Calculated properties

Compound  Symmetry  System  Method  Remark  Result
alpha-quartz O2Si  P3221  C_O-V_O pair, net spin 1 μB at charge +1 and 2 μB at charge 0  r²SCAN  the spin is unsure; a lower electronic state was found; the carrier changes its orbital on the way; one vibration describes it poorly; such barriers missed their lab check, and real ones can be far lower  hole capture barrier Eb (classical, CCD, initial charge state q = 0) 0.15 eV; Marcus activation energy for hole capture by the defect in charge state 0 0.01 eV
amorphous oxide of Ga and Zn in the atomic ratio 2:1  -  O atom (bonded to 1 Ga and 3 Zn; 3.90 Å from the defect) at interstitial H (charge -1; as a hydroxyl; nearest metals Ga at 2.2 Å, Ga at 2.2 Å, Zn at 2.4 Å, Ga at 2.9 Å and Ga at 3.1 Å)  r²SCAN  not checked against measurements; a learned potential made the glass; metals trap two of the electrons; without the cell's charged background, about 0.2 eV higher per unit of positive charge; with the core hole its sign may differ  O 1s XPS binding energy shift (initial-state approximation) referenced to the mean of all O sites in the defect-free film 0.34 eV; defect-induced initial-state shift in the O 1s binding energy of the same atom 0.21 eV
Hf  P63/mmc  vacancy-trapped chlorine, Cl next to 5 Hf, including the vacancy's formation, Cl taken from HCl with release of H2  PBEsol on rescaled r2SCAN geometries  not checked against measurements  E_sol (no ZPE) 1.49 eV; energy of dissolution (r2SCAN ZPVE included) 1.49 eV
a single Hf adatom on Al(100)  -  -  transition-state theory on r2SCAN+rVV10  this method missed its lab check on barriers; the prefactor is assumed, and may be tenfold off  atomic exchange rate per path, adatom with surface atom, at 25 °C 1.9e+08 s⁻¹; atomic exchange rate per path, adatom with surface atom, at 100 °C 1.3e+09 s⁻¹; atomic exchange rate per path, adatom with surface atom, at 250 °C 1.1e+10 s⁻¹; atomic exchange rate per path, adatom with surface atom, at 400 °C 3.7e+10 s⁻¹